Ta3N5 in Cmcm
functional: rev-vdW-DF2
remark: not checked against measurements
harmonic enthalpy of formation at 298 K (from solid Ta and N2 gas at 1 bar): -1.163 eV/atom

Ni2In-type Zr2Al
functional: rev-vdW-DF2
harmonic enthalpy of formation at 298 K: -0.365 eV/atom

B2 IrAl in #221
functional: r2SCAN+rVV10//rev-vdW-DF2
harmonic enthalpy of formation at 298 K: -1.015 eV/atom

niobium(V) chloride in #12
functional: rev-vdW-DF2
remark: not checked against measurements; has imaginary modes
harmonic enthalpy of formation at 298 K (from solid Nb and Cl2 gas at 1 bar): -1.426 eV/atom